Simulation summary

formula & system & functional & remark & segregation energy from a substitutional site in bulk Al (negative if bound) [eV] \\
\hline
Cu impurity at a Σ19 [11̄0](331) symmetric tilt GB in fcc Al & substituting on the most open Al site, one solute atom per 0.87 nm² & r2SCAN meta-GGA & this method missed its lab check & 0.30 \\